## rhombohedral Li4CuAl3O8 in R-3m
DFT-r2SCAN results
density ρ: 3.83 g cm⁻³
energy relative to the most stable decomposition products: 9 meV atom⁻¹
cohesive energy: 5.27 eV/atom

## AgCu2GeTe4 in I-42m
r2SCAN+rVV10 results
density ρ: 6.23 g cm⁻³
energy relative to the most stable decomposition products: 7 meV atom⁻¹
cohesive energy: 3.28 eV/atom
density of states at the Fermi level: 0.51 per eV per atom

## monoclinic Nb5Se8 in C2/m
r2SCAN+rVV10 results
density ρ: 6.73 g cm⁻³
energy relative to the most stable decomposition products: 36 meV atom⁻¹
cohesive energy: 5.28 eV/atom
density of states at the Fermi level: 0.28 per eV per atom

## orthorhombic PbFeO(BO3) in Pnma
r2SCAN+rVV10 results
density ρ: 6.51 g cm⁻³
energy relative to the most stable decomposition products: 15 meV atom⁻¹
cohesive energy: 5.62 eV/atom

## monoclinic AgAlP2S6 in C2
r2SCAN+rVV10 results
density ρ: 3.19 g cm⁻³
energy relative to the most stable decomposition products: -14 meV atom⁻¹
cohesive energy: 3.77 eV/atom